Simulation summary

| Crystal | Space group | Theory | Result |
|---|---|---|---|
| Fe2RuAl6 | C222 | r2SCAN | volume 13 Å^3/atom |
| BaLaCo2O6 | P4_2/mmc | r2SCAN | volume 12 Å^3/atom |
| RbCr2F6 | P212121 | r2SCAN+U | total magnetic moment per atom 0.0 Bohr magnetons per atom |
| LiTaOCl4 | C2/m | r2SCAN+rVV10 | elastic shear modulus 28 GPa; elastic modulus (E) 68 GPa |
| Rb2CrAgH6 | P-3m1 | r2SCAN | mass per unit volume 3.40 g/cc; energy relative to competing phases 38 meV atom⁻¹; cohesive energy 2.34 eV/atom |
| SrCa2Tl | I-4 | r2SCAN+rVV10 | E_form -0.3 eV/atom |
| Na5Mn4O10 | P1 | r2SCAN+U | volume 10 Å^3/atom |
| copper hydroxyfluoride (Cu(OH)F) | P2_1/c | r2SCANh | E_form -1.4 eV/atom |